When interstitial hydrogen in amorphous InGaZnO4 quenched at 3 K/ps (q = -1, O–H group with O–Zn = 2.02 Å, O–In = 2.17, 2.32 Å, H···O = 1.84 Å to the next O) is calculated with r²SCAN (remark: a learned potential made the glass; this method's wavenumbers just missed their lab check), the harmonic vibrational frequency of the O-H stretch is 3253 cm-1, the O-H bond length is 0.990 Å and the Bader net charge on hydrogen is 0.61 e.